PET-OMat-S (machine-learned potential) run on PdAu2Fe4 in Cmmm finished: atomic volume = 14.6 Å³ per atom
DFT-PBEsol run on Ta3MoO8 in I4/mmm finished: atomic volume = 10.1 Å³ per atom
DFT-r2SCAN run on CsRbSn2O3 in R-3m finished: atomic volume = 25.1 Å³ per atom
DFT-PBEsol run on Cs2PbTe2 in Ibam, +2.4% biaxial strain in the (001) plane finished: atomic volume = 50.7 Å³ per atom